Simulation summary

## In4NAs3 in Amm2, S at the As position (SAs) (site 1 of 2), 1 in every 12 substituted
DFT-PBEsol results
substitution energy: -1.1 eV

## niobium monosulfide in P3m1, Ce at the Nb position (CeNb), 1 in every 18 substituted
DFT-r2SCAN results
remark: doubtful: it includes the strain energy of another functional's geometry
substitution energy: -0.5 eV